Simulation summary

SCAN run on HfSiC2 (P3m1), neutral antisite silicon on the carbon sublattice (Si_C) (next to 1 Hf and 3 Si), 32-atom cell, from the pure elements (remark: doubtful: it includes the strain energy of another functional's geometry) finished: E_form = 1.63 eV
DFT (LDA) run on CdI2-type magnesium iodide, freestanding sheet, 1 layer finished: cleaving energy = 0.18 J/m²